Simulation summary

formula, space group, system, method, remark, result
"cleavage of hydrogen from surface-bound CH₃CHC, with CH₂CHC and H both staying adsorbed, on Ni₂Al₃(101̄1) terminated by aluminum", -, -, r2SCAN+rVV10//rev-vdW-DF2, not checked against measurements, reaction energy (each species adsorbed separately) 0.03 eV
Mn on the Si sublattice at the Σ5 (310)[001] symmetric tilt GB of NiSi₂ with the fluorite structure, -, one solute atom per 0.92 nm², RPBE, not checked against measurements; may depend strongly on the coverage; the fracture surfaces are metastable; the cut leaves faces that lie above the crystal's plain ones, Rice-Wang change in the work of separation per solute atom (negative if embrittling) (solute left where the cleavage finds it) 0.32 eV
α-cristobalite SiO2(101) with 4.9 single silanols per nm², -, "band of the O-H stretch of weakly hydrogen-bonded OH bonded to Si (the higher in wavenumber of 2 such; one mode per cell) at the reacting site before the step In-O-H* + HfCl4 → In-O-HfCl3* + HCl (earlier: InMe3 binds at O-H and loses Me as CH4, then H2O replaces the grafted group's Me with OH, releasing CH4 (twice)), 1.6 nm² cell", DFT-PBEsol, -, mean length of the stretching bonds 0.979 Å
polar orthorhombic Hf₀.₅Zr₀.₅O₂(111) thin film (space group Pca2_1) with platinum (111) top and bottom electrodes shorted together, -, "6 cation planes thick, ordered alloy, fcc Pt strained to fit the film, abrupt single-domain model, polarization counted from cubic fluorite, with 1/2 O added for each outermost cation at its top interface, polarized toward the top interface", r2SCAN+rVV10, not checked against measurements; an electrode reconstructed; the film became distorted at an interface, out-of-plane electric field in the film (negative if it opposes the polarization) 6.4 MV/cm
Sb-site-doped GaSb (F-43m) with 5.5×10²⁰ C atoms per cm³ (3.12% of that sublattice), -, "periodic array of neutral dopants, at the undoped r2SCAN+rVV10 lattice, no spin-orbit coupling", LAK on r2SCAN geometries, not checked against measurements, Fermi level below the valence band edge (undoped host with as many holes in rigid bands) 0.255 eV; density of states at the Fermi level (undoped host with as many holes in rigid bands) 3.4e+21 per eV per cm³
amorphous In-Zn mixed oxide with a molar In-to-Zn ratio of 1:3, -, "O atom (bonded to 4 Zn at 1.93 to 2.18 Å), defect-free, quenched sample 5", LAK on r2SCAN geometries, "such values missed their lab check; a learned potential made the glass; the sign means little, as η is near 1", quadrupole coupling C_Q of ¹⁷O -2.62 MHz
wurtzite AlN, P63mc, "Li on Al's site, charge +1, spin 3/2, about C3v symmetry, nucleus: N with 4 Al at 1.88 to 1.90 Å, 2.93 Å from the atom with the most spin, mean of 6 alike", r2SCAN on HSE06 geometries, in a test radical the isotropic part was over 25% off the all-electron value, isotropic ¹⁴N hyperfine coupling a 1.12 MHz; axial ¹⁴N hyperfine coupling b (A∥ = a + 2b) 0.96 MHz
diamond cubic Si, #227, "substitutional Ga dopant adjacent to interstitial Ni, charge 0, spin 1/2, about Cs symmetry", PBEsol on HSE06 geometries, -, net spin on all the Ga atoms 0.08 electrons; net spin on all the Ni atoms 0.15 electrons; net spin on all the Si atoms 0.77 electrons
"bare tetragonal SrTiO3(001), TiO2-ended", -, "etch step *OH + *OH → *O + H2O(g) (H2O forming from OH and a neighbouring OH; once the site has reacted with 2 HCl), 1.21 nm² cell", ωB97M-V//r2SCAN+rVV10, not checked against measurements; other bonds change too; the initial surface may have a lower form, "reaction energy (to the separated products, at the best site found) 1.61 eV"
amorphous In-Ga mixed oxide with a molar In-to-Ga ratio of 1:2, -, "In atom (bonded to 5 O; to 6 O without the defect; 3.90 Å from the defect) at interstitial H (charge -1; as H on metal; nearest metals Ga at 1.5 Å, Ga at 2.8 Å, Ga at 3.0 Å, Ga at 3.3 Å and In at 3.4 Å)", DFT-r2SCAN, "not checked against measurements; a learned potential made the glass; usually not the lowest form at this charge; without the cell's charged background, about 0.2 eV higher per unit of positive charge; with the core hole its sign may differ", initial-state In 1s binding-energy shift (relative to its element's mean in the defect-free film) 0.08 eV; initial-state In 1s binding-energy shift (relative to the same atom without the defect) -0.29 eV
a-InGaZnO₄ (6.9 OH/nm²), -, "F atom (in a molecule with no bond to the surface; bonded to H; accepting 2 H bonds from O, donating an H bond to O) of intact adsorbed HF, coverage 0.86 per nm²", HSE06 ΔSCF on r2SCAN+rVV10 geometries, "not checked against measurements; one small patch, and a learned potential made the glass; the surface is metastable, as it has a lower form; at best metastable, as a reacted form is lower; a bond of the surface opens", core-level F 1s binding-energy shift (relative to F bonded to H in gaseous HF) -4.92 eV
"amorphous mixed oxide of indium, gallium and zinc in the atomic proportions 3:2:1", -, "Zn atom (bonded to 4 O; 3.18 Å from the defect) at an O vacancy holding one H (charge +1; as H on metal; the missing O was bonded to 1 In, 1 Ga and 1 Zn; nearest metals Ga at 1.7 Å, In at 2.0 Å, Zn at 3.2 Å, Ga at 3.2 Å and In at 3.7 Å)", DFT-r2SCAN, such values missed their lab check; a learned potential made the glass; includes a lasting rearrangement of the glass, quadrupole coupling C_Q of ⁶⁷Zn 24.4 MHz; field-gradient asymmetry η 0.68
bare m-HfO₂(1̄11) surface, -, "W atom (in Cl5W; bonded to 5 Cl, and to O of the surface) of reacted WCl6 (split into Cl5W (on Hf and O) and Cl (on Hf)), coverage 0.76 per nm²", HSE06 ΔSCF on r2SCAN+rVV10 geometries, "not checked against measurements; other products may be lower; less sure, as electrons probably drifted into a level that the hole pulls down; less sure for a transition metal in a compound", core-level W 4f7/2 binding-energy shift (relative to W bonded to 6 Cl in gaseous WCl6) -1.98 eV
Si₃Ge (P-4m2) doped with selenium to 7.5×10²⁰ cm⁻³ (2.08% of the silicon sites), -, "ordered alloy, periodic array of neutral dopants, site beside 2 Si and 2 Ge, at the undoped r2SCAN lattice, site symmetry mm2, no spin-orbit coupling", HSE06 on r2SCAN geometries, "not checked against measurements; another form is close in energy, and other methods may prefer it; a negative gap means that bands overlap; its carriers are neither clearly free nor bound", theoretical gap between the doped cell's filled and empty bands (at the sampled k-points) -0.244 eV
planar-constrained hexagonal h-Al₀.₇₅Sc₀.₂₅N with 8.33% of the cations replaced by Mg and 8.33% by Zr, -, "stress-free, one quasi-random Al28Sc12Zr4Mg4N48 cell", r2SCAN+rVV10, not checked against measurements, lattice constant a 3.457 Å; lattice constant c 4.334 Å
wurtzite GaN, #186, "F replacing N adjacent to In replacing Ga, charge 0, atom: F with 3 Ga at 1.93 to 2.27 Å and 1 N at 2.50 Å, part of the defect", PBEsol ΔSCF on r2SCAN geometries, "such values missed their lab check, which had only other elements", core-level F 1s binding-energy shift (relative to F on N's site at charge +2) -1.82 eV
"initially bare Ge(100), with buckled dimers (p(2×2)), then modified (added O: 0.8 per nm²)", -, "recoil ejection of Ge from the surface, kick along the outward normal to the Ge atom, which has 2 Ge-Ge and 1 Ge-O bonds to the surface and lies 0.07 Å below the highest atom, 1.28 nm² cell at 0 K", RPBE on r2SCAN geometries, the same calculation in r2SCAN missed its lab check on differences between elements' cohesive energies, frozen-atom removal energy (to take neutral Ge far away with every atom frozen) 4.83 eV
N vacancy near the interface of SiO₂ on the polar faces of Al₀.₂₅Ga₀.₇₅N, -, "5.8 Å into the Al0.25Ga0.75N from interface 2, the N face, (000-1), of Al0.25Ga0.75N against SiO2, at a site bonded to 2 Al + 2 Ga", DFT-HSE06, one site in one model, "net spin moment (charge state 0) 1 μB; shortest distance across the vacancy, Al-Ga (charge state 0) 2.97 Å; largest Hirshfeld spin of one atom, on Ga (charge state 0) 0.21 μB"
"Se-doped SnO₂ (P42/mnm, 3.12% of O sites substituted, 1.7×10²¹ cm⁻³)", -, "periodic array of neutral dopants, at the undoped r2SCAN lattice, site symmetry m", DFT-r2SCAN, "not checked against measurements; another form is close in energy, and other methods may prefer it", lattice strain along c if the cell were freed 0.592 %; lattice strain perpendicular to c if the cell were freed 1.128 %; linear lattice strain per dopant density 5.50 Å³; theoretical change in the band gap from the dopants' lattice strain alone -0.316 eV
InP, #216, "P-site N in the core of the 30° P-core Shockley partial, Burgers vector 1/6⟨112⟩, line along ⟨110⟩, glide plane (111), core structure: glide set, with its core atoms paired along the line, one defect per 16.7 Å of line", HSE06 on r2SCAN geometries, the same calculation in r2SCAN missed its lab check in Si, "binding energy to the dislocation (positive if they attract, charge 0) 0.52 eV"
gaseous guan, -, "name: the neutral radical of the N,N'-diisopropyl-2-dimethylamidoguanidinato ligand", G0W0@ωB97X-D3(BJ)//ωB97X-D3(BJ), not checked against measurements, "binding energy of occupied level 7 (counted from the highest, with levels of like energy grouped) 12.2 eV; binding energy of occupied level 8 (counted from the highest, with levels of like energy grouped) 12.5 eV; binding energy of occupied level 9 (counted from the highest, with levels of like energy grouped) 13.0 eV; binding energy of occupied level 10 (counted from the highest, with levels of like energy grouped) 13.2 eV; binding energy of occupied level 11 (counted from the highest, with levels of like energy grouped) 13.5 eV; binding energy of occupied level 12 (counted from the highest, with levels of like energy grouped) 13.6 eV"
gaseous Zr(OMe)4(NCMe), -, name: (acetonitrile)tetramethoxozirconium, binary-encounter-Bethe (BEB) theory on Hartree-Fock orbitals with an ωB97M-V threshold, not checked against measurements, total electron-impact ionization cross section at 10 eV 0.264 Å²; total electron-impact ionization cross section at 12 eV 1.03 Å²; total electron-impact ionization cross section at 15 eV 3.18 Å²; total electron-impact ionization cross section at 20 eV 8.45 Å²; total electron-impact ionization cross section at 30 eV 17.2 Å²; total electron-impact ionization cross section at 50 eV 25.2 Å²
"amorphous mixed oxide of indium, gallium and zinc in the atomic proportions 4:1:1", -, "O atom (neighbours Zn at 1.91 Å (which has 4 O), In at 2.07 Å (5 O), In at 2.15 Å (4 O); 3.46 Å from the defect) at an O vacancy (charge 0; the missing O was bonded to 3 In and 1 Zn; nearest metals In at 1.9 Å, In at 2.2 Å, Zn at 2.5 Å, In at 2.6 Å and Ga at 3.2 Å), 1 eV broadening, energy scale calibrated to ZnO's measured peak", r2SCAN with a full core hole, such values missed their lab check; a learned potential made the glass, onset of the O K-edge absorption (where the cross-section reaches 0.25 Mb) 531.00 eV; centroid of the O K-edge absorption (over 528 to 548 eV) 538.24 eV; peak energy of the O K-edge absorption (1st of 3 peaks) 534.3 eV; peak energy of the O K-edge absorption (2nd of 3 peaks) 536.5 eV; peak energy of the O K-edge absorption (3rd of 3 peaks) 539.8 eV
Rh(CH₂CHCH)(CO)₂(a) → Rh(CO)₂(a) + CH₂CHCH(a) on the rhodium (100) surface, -, -, RPBE//rev-vdW-DF2, this method puts whole depositions too far uphill, reaction energy (each species adsorbed separately) -0.32 eV